crystal & system & method & remark & binding energy E$_b$ of the zirconium 3d5/2 level with respect to the vacuum level of the surface without adsorbates (calibrated to one measured line) [eV] \\
\hline
OH-terminated m-ZrO$_2$(-111) (4.5 bridging OH nm⁻²) & surface Zr atom (bonded to 6 O, and to Cl of the adsorbate; 1.7 Å below the adsorbate-free surface's top heavy atom; one of 2 alike) beside intact adsorbed SiCl4, at a coverage of 0.75/nm² & PBEsol ΔSCF on r2SCAN+rVV10 geometries & its lab check passed, but had no case like this; partly dissociated, with a bond stretched by over 18%; its calibration, in a metal, may not carry over; a bond of the surface opens; less sure for a transition metal in a compound & 185.95 \\